TlTa(AsO4)2 in P-3m1 by DFT (r2SCAN) => ab-plane hole mass 6.2 m₀, hole effective mass along [001] 5.3 m₀
NaBi3O4At2 in Amm2 by DFT (r2SCAN) => b-axis hole effective mass 0.49 m₀, hole effective mass along a 0.58 m₀
C5H5BBrF4N in C2/c by r²SCAN+rVV10 => hole eff. mass (18° from ab-plane normal) 1.4 m₀, valence-band hole effective mass at an angle of 18° to a 16 m₀
NaAcCl4 in I41/amd by r²SCAN+rVV10 => ab-plane hole mass 2.0 m₀, hole effective mass along [001] 0.97 m₀
Pt3TeS8 in R-3m by r²SCAN+rVV10 => ab-plane hole mass 3.6 m₀, hole effective mass along [001] 2.3 m₀
C9H8N2O2S in P21 by r²SCAN+rVV10 => hole effective mass along [001] 2.3 m₀, b-axis hole effective mass 10 m₀, hole effective mass along a 22 m₀
Ag2TeS in P1 by r²SCAN+rVV10 => hole eff. mass (15° from [11−1]) 0.76 m₀, hole eff. mass (16° from [1−11]) 0.91 m₀, hole eff. mass (12° from [011]) 3.2 m₀
Cs2RbNp3O12 in R-3m by DFT (r2SCAN) => ab-plane hole mass 4.2 m₀, hole effective mass along [001] 11 m₀